Si, nitrogen-vacancy complex, charge 0, spin 1/2, about Cs symmetry, nucleus: Si with 4 Si at 2.34 to 2.38 Å, 5.9 Å from the atom with the most spin, mean of 2 alike by hybrid DFT (HSE06) (remark: the isotropic part lacks core polarization) => ²⁹Si isotropic hf coupling (Axx + Ayy + Azz)/3 -19.6 MHz, anisotropic ²⁹Si hyperfine constant b (A∥ = a + 2b) -3.52 MHz
4H-SiC, defect pair of interstitial hydrogen and aluminum substituting for silicon, 4H polytype, charge -1, spin 1/2, on the quasi-cubic site of Si, about Cs symmetry, nucleus: Si with 4 C at 1.89 to 1.91 Å and 1 H at 2.02 Å, 2.02 Å from the atom with the most spin by PBEsol on HSE06 geometries (remark: this charge is never the stable one; the isotropic part lacks core polarization) => ²⁹Si isotropic hf coupling (Axx + Ayy + Azz)/3 -36.5 MHz, anisotropic ²⁹Si hyperfine constant b (A∥ = a + 2b) 0.20 MHz